Computed values

amorphous indium gallium oxide with an atomic In:Ga ratio of 1:5, O atom (of a hydroxyl; neighbours Ga at 1.89 Å (which has 4 O), Ga at 2.03 Å (6 O); H at 0.974 Å; 0.97 Å from the defect) at interstitial H (charge +1; as a hydroxyl; nearest metals Ga at 2.3 Å, Ga at 2.5 Å, Ga at 2.5 Å, Ga at 2.7 Å and Ga at 3.2 Å); r²SCAN with half a core hole (remark: such values missed their lab check; a learned potential made the glass); O K-edge XAS onset shift vs. the same atom in the defect-free structure: 2.13 eV; O K-edge XAS centroid shift vs. the same atom in the defect-free structure: 1.18 eV
silicon, complex of Te on a lattice site and a F interstitial, charge 0, spin 1/2, about C3v symmetry, nucleus: Si with 4 Si at 2.36 Å, 4.49 Å from the atom with the most spin, mean of 3 alike; r²SCAN on HSE06 geometries (remark: the cell is far too small for this state; sensitive to the k-mesh); Voronoi spin population of the atom: 0.004 electrons
unsupported ultrathin film of rutile-phase TiO₂ (P42/mnm) consisting of 6 cation planes parallel to (110), 2×1 cell, bare, doped with 1 Hf for Ti per 38 Å² cell, dopants in the middle layers; PBEsol on r²SCAN+rVV10 geometries (remark: not checked against measurements); solution energy (taking up monoclinic HfO2 and giving off rutile TiO2): 0.556 eV per Hf; magnitude of the dopant-induced change in the vacuum potential step across the slab: 0.21 eV
aluminum nitride, complex of S incorporated on the N sublattice and a N interstitial, in its lowest form at each charge; DD-r²SCAN (remark: the pair may not be bound; not checked against measurements); (+/0) CTL above the VBM: 1.92 eV; pressure dependence of the (+1/0) level above EV, d(ET − EV)/dP: 5 meV/GPa; pressure coefficient of EC − ε(+1/0): 39 meV/GPa
(101)-oriented alpha-cristobalite SiO₂ with a silanol number of 4.9 OH/nm2 (all single silanols), reaction Ge-O-H* + SiCl4 → Ge-O-SiCl3* + HCl (next cycle's ligand exchange; following O-H* + GeCl4 → O-GeCl3* + HCl and then O-GeCl3* + H2O → O-GeCl2(OH)* + HCl and then O-GeCl2(OH)* + H2O → O-GeCl(OH)2* + HCl and then O-GeCl(OH)2* + H2O → O-Ge(OH)3* + HCl; the grafted Ge is bonded to one O of the surface), 1.63 nm² cell; RPBE//r²SCAN+rVV10 (remark: not checked against measurements); energy change on reactant adsorption (adsorbed minus separated): 0.25 eV; energy of the separated products relative to the separated reactants: 0.10 eV; reaction energy ΔE at the best site sampled, with reactants and products at infinite separation: 0.11 eV; net energy change for adsorption plus surface reaction, starting from separated reactants and excluding product desorption: 0.11 eV; desorption energy E_des of the gaseous product: 0.00 eV
GaAl7N8 (Cm), interstitial Ag, an ordered alloy, in the growth that favours it most, with chemical potentials relative to the elements of 0 eV for Ag; r²SCAN with HSE06 band edges (remark: a lower state may be missing; not checked against measurements); charge-state +1 formation energy (EF at the VB maximum): 5.03 eV; charge-state -1 formation energy (EF at the VB maximum): 13.86 eV; charge-state -2 formation energy (EF at the VB maximum): 19.53 eV; charge-state -3 formation energy (EF at the VB maximum): 25.12 eV; formation energy with the Fermi level at midgap: 7.65 eV
the reaction SiH2Cl2* → SiH2Cl* + Cl* on Si-terminated PtSi(011) (axes b < a < c) precovered with 15.8 Si per nm², 1.58 nm² cell; harmonic transition-state theory on rev-vdW-DF2 (remark: this method missed its lab check on clean surfaces' barriers; the search may have missed a lower arrangement of the layer); log10 of the rate constant of the forward reaction in s⁻¹ at 200 °C: 6.3; log10 of the rate constant of the forward reaction in s⁻¹ at 300 °C: 7.3; log10 of the rate constant of the forward reaction in s⁻¹ at 400 °C: 8.0; log₁₀ of the surface reaction probability per collision from the gas phase at 300 °C: -5.0
diffusion of the pair of substitutional S and a vacancy on Si sites along the coincidence interface of tetragonal WSi2(110) with N-terminated TiN(111), matched at 4:9 surface cells, rotated by 0.2°, TiN strained by 1.2% and 0.4%; r2SCAN (remark: this method missed its lab check; an idealized interface); migration energy along [1̄11]: 2.40 eV; in-plane diffusion barrier ⊥ [1̄11]: 2.40 eV; lowest-direction migration energy relative to bulk: 1.13 eV; migration barrier in the easiest direction minus the bulk's, plus the segregation energy: -0.59 eV
the reaction PtO(Cp)* → PtO* + (Cp)* on Pt(111); rev-vdW-DF2 (remark: this method puts whole depositions too far uphill; an adsorbate's ring lies on the surface, and has nearly left its metal); reaction energy with each species adsorbed separately: -0.30 eV
Ru(0001)-(2×2)-O (hcp hollow, 1/4 ML), band of the antisymmetric deformation of CH3 bonded to Pt (mixed with the bend of CH bonded to two C and Pt; 6 modes per cell) at the reacting site after the step Pt(MeCp)Me3 → C9H15Pt* + H* (Pt(MeCp)Me3 dissociates at a C-H bond of the ring's methyl), 1.0 nm² cell; PBEsol (remark: such values missed their lab check in r2SCAN+rVV10; the product may have lower forms); harmonic vibrational frequency (intensity-weighted average): 1387 cm⁻¹
zinc-blende GaAs (F-43m), Pt on Ga's site, charge -2, spin 1/2, about Cs symmetry, nucleus: As with 4 Ga at 2.45 to 2.48 Å, 6.26 Å from the atom with the most spin, mean of 2 alike; PBEsol on HSE06 geometries; ⁷⁵As nuclear quadrupole coupling constant: -9.68 MHz; Voronoi spin population of the atom: 0.027 electrons
4H-silicon carbide, complex of a C-on-Si antisite and a C-on-Si antisite, 4H polytype, charge +1, spin 1/2, on the quasi-cubic site of Si and the quasi-cubic site of Si, about C1 symmetry, nucleus: Si with 4 C at 1.86 to 1.91 Å, 1.91 Å from the atom with the most spin; HSE06; Voronoi spin population of the atom: 0.014 electrons; s-orbital spin population in the atom's PAW sphere: -0.004 electrons; p-orbital spin population in the atom's PAW sphere: -0.008 electrons; d-projected spin magnetization within the atom's PAW sphere: 0.011 electrons
one NO molecule on free-standing graphene with a six-atom hole (one ring) whose 6 rim atoms each carry one H, chemisorbed; HSE06-D3(BJ) on r²SCAN+rVV10 geometries (remark: bonds of the sheet break open; the molecule pulls one of the sheet's atoms from its place; one such state, which may not be the lowest); net spin moment: 1 μ_B
isolated H atom on free-standing pristine single-layer 1H-MoS₂; rev-vdW-DF2 on r²SCAN+rVV10 geometries (remark: r2SCAN+rVV10 missed the one such barrier measured; the atom probably desorbs more easily than it passes; partly strain, at r2SCAN+rVV10's lattice constant); energy barrier from its landing spot through the sheet to the opposite side: 0.90 eV
beta-gallium(III) oxide (C2/m, monoclinic), complex of F incorporated on the O sublattice and Ti incorporated on the Ga sublattice, charge +1, spin 1/2, on the O site with 3 Ga at a mean 1.91 Å and the Ga site with 6 O at a mean 2.00 Å, about C1 symmetry, nucleus: Ga with 5 O at 1.91 to 2.00 Å, 3.25 Å from the atom with the most spin; HSE06 (remark: the isotropic part lacks core polarization); ⁶⁹Ga principal hyperfine coupling constant (smallest in magnitude): 37.3 MHz; ⁶⁹Ga principal hyperfine coupling constant (second largest in magnitude): 37.6 MHz; gallium-69 hyperfine parameter along the principal axis of strongest coupling: 40.2 MHz
Mg substituting for Al at the Σ3 (111)[1-10] symmetric tilt grain boundary in CsCl-type NiAl, 7.04 solute atoms per nm²; LAK + Landauer transport (remark: the same calculation in r2SCAN missed its lab check on pure metals' clean boundaries; may not be converged); solute-induced increase in specific grain boundary resistance: 0.751 fΩ m²; areal resistance: 1.47 fΩ m²; mean electron reflectance: 61.3 %; specific Landauer conductance (per unit area): 0.4173 ×10¹⁵ S/m²